According to DFT-r2SCAN, WNiRu2 (P4/mmm) has an elastic stiffness constant C11 of 482 GPa, an elastic stiffness constant C12 of 186 GPa, an elastic stiffness constant C13 of 258 GPa, an elastic stiffness constant C33 of 445 GPa, an elastic stiffness constant C44 of 215 GPa and an elastic stiffness constant C66 of 201 GPa.